Computed values

Q: What does HISS give for a vacant O site near the interface of (001)-oriented monoclinic HfO2 on amorphous SiO2 (0.8 Å from interface 2 in m-HfO2) (remark: one site in one model; a metastable level in HSE06; the defect moves or rebonds away from this site; the same calculation in HSE06 missed its lab check)?
A: The trap level Et(+2/+1) above EV of monoclinic HfO2 is 5.16 eV and the trap level Et(+1/0) above EV of monoclinic HfO2 is 4.87 eV.